First-principles data

formula & space group & case & method & remark & result \\
\hline
Dy$_3$Hg$_5$In(10$\bar{1}$0) surface & P6$_3$/mcm & - & RPBE & - & RPBE-calculated hydrogen adsorption energy ΔE_H* -0.30 eV \\
D019 Mn$_3$Ga(10$\bar{1}$0) surface & - & slab: large & RPBE & - & RPBE-calculated hydrogen adsorption energy ΔE_H* -0.37 eV; adsorption energy of OH calculated with the RPBE functional -0.28 eV; RPBE adsorption energy of H relative to that of OH -0.09 eV \\
Ag$_3$AsSe$_4$(100) surface & P$\bar{4}$3m & - & RPBE & relaxed again to a volume 8% larger than its try's & RPBE-calculated hydrogen adsorption energy ΔE_H* 0.02 eV; RPBE-calculated chlorine adsorption energy ΔE_Cl* 0.45 eV; hydrogen adsorption energy minus chlorine adsorption energy calculated with the RPBE functional -0.43 eV \\
Mn$_{12}$Fe$_{17}$(110) surface & I$\bar{4}$3m & - & RPBE & - & RPBE-calculated hydrogen adsorption energy ΔE_H* -0.594 eV \\
MgGa2SiAs4 & I-42m & (102) surface & RPBE & - & RPBE-calculated hydrogen adsorption energy ΔE_H* 0.03 eV \\
WRu$_2$(116) surface & I4$_1$/amd & - & RPBE & - & RPBE-calculated hydrogen adsorption energy ΔE_H* -0.56 eV; adsorption energy of CO calculated with the RPBE functional -1.63 eV; RPBE adsorption energy of H relative to that of CO 1.06 eV \\
Sc3Ru4Al & Im-3m & (110) surface, slab: large & RPBE & - & RPBE-calculated hydrogen adsorption energy ΔE_H* -0.948 eV; adsorption energy of CO calculated with the RPBE functional -2.31 eV; RPBE adsorption energy of H relative to that of CO 1.36 eV \\
Sc2Ni2Hg & Cmmm & (010) surface & RPBE & - & RPBE-calculated hydrogen adsorption energy ΔE_H* -0.733 eV; adsorption energy of CO calculated with the RPBE functional -1.67 eV; RPBE adsorption energy of H relative to that of CO 0.93 eV \\
SrSn & Cmcm & (010) surface & RPBE & - & RPBE-calculated hydrogen adsorption energy ΔE_H* 0.18 eV; RPBE-calculated sulfur adsorption energy ΔE_S* -1.48 eV; hydrogen adsorption energy minus sulfur adsorption energy calculated with the RPBE functional 1.66 eV \\
Sm$_2$Cd$_3$Sn$_3$(112) surface & Pmmm & - & RPBE & relaxed again to a volume 8% larger than its try's & RPBE-calculated hydrogen adsorption energy ΔE_H* -0.14 eV; adsorption energy of OH calculated with the RPBE functional -1.00 eV; RPBE adsorption energy of H relative to that of OH 0.87 eV \\
Ba$_2$SiTe$_4$(10$\bar{1}$) surface & P2$_1$/m & - & RPBE & - & RPBE-calculated hydrogen adsorption energy ΔE_H* 1.39 eV \\
Nd3Ru2Ga3 & Cmcm & (010) surface & RPBE & - & RPBE-calculated hydrogen adsorption energy ΔE_H* -0.631 eV; adsorption energy of CO calculated with the RPBE functional -2.01 eV; RPBE adsorption energy of H relative to that of CO 1.38 eV \\
Ta$_4$Mo$_3$Ir(110) surface & Im$\bar{3}$m & slab: large & RPBE & - & RPBE-calculated hydrogen adsorption energy ΔE_H* -0.818 eV \\
Pd(111) surface & - & - & RPBE & - & RPBE-calculated hydrogen adsorption energy ΔE_H* -0.42 eV; RPBE-calculated oxygen adsorption energy ΔE_O* 1.36 eV; hydrogen adsorption energy minus oxygen adsorption energy calculated with the RPBE functional -1.78 eV \\
BaSrBi3 & Pnna & (101) surface & RPBE & - & RPBE-calculated hydrogen adsorption energy ΔE_H* 0.47 eV; adsorption energy of NH$_2$ calculated with the RPBE functional -0.14 eV; RPBE adsorption energy of H relative to that of NH$_2$ 0.61 eV \\
L12 MnNi$_3$(111) surface & - & - & RPBE & - & RPBE-calculated hydrogen adsorption energy ΔE_H* -0.51 eV; adsorption energy of CO calculated with the RPBE functional -1.65 eV; RPBE adsorption energy of H relative to that of CO 1.14 eV \\
Ba2Ti5O9 & P4/mmm & (001) surface, slab: large & RPBE & - & RPBE-calculated hydrogen adsorption energy ΔE_H* -0.579 eV \\
Rh$_3$Sn(10$\bar{1}$0) surface & P6$_3$/mmc & - & RPBE & - & RPBE-calculated hydrogen adsorption energy ΔE_H* -0.49 eV; adsorption energy of OH calculated with the RPBE functional 0.63 eV; RPBE adsorption energy of H relative to that of OH -1.12 eV \\
Pd$_2$Pt$_5$Zn(114) surface & I4/mmm & - & RPBE & - & RPBE-calculated hydrogen adsorption energy ΔE_H* -0.41 eV \\
CaSn$_3$Te$_4$(01$\bar{1}$11) surface & R$\bar{3}$m & - & RPBE & - & RPBE-calculated hydrogen adsorption energy ΔE_H* 1.08 eV \\
Y3Pt7Si4 & C2/m & (112) surface & RPBE & - & RPBE-calculated hydrogen adsorption energy ΔE_H* -0.23 eV; RPBE-calculated sulfur adsorption energy ΔE_S* -1.334 eV; hydrogen adsorption energy minus sulfur adsorption energy calculated with the RPBE functional 1.11 eV \\
CdIn2GeAs4 & I-42m & (102) surface & RPBE & relaxed again to a volume 9% larger than its try's & RPBE-calculated hydrogen adsorption energy ΔE_H* 0.11 eV \\
InSn6Se8 & R-3 & (0001) surface & RPBE & - & RPBE-calculated hydrogen adsorption energy ΔE_H* -0.15 eV; adsorption energy of OH calculated with the RPBE functional 0.07 eV; RPBE adsorption energy of H relative to that of OH -0.23 eV \\
LiSn$_4$Se$_5$(100) surface & I4/m & slab: large & RPBE & - & RPBE-calculated hydrogen adsorption energy ΔE_H* 0.214 eV \\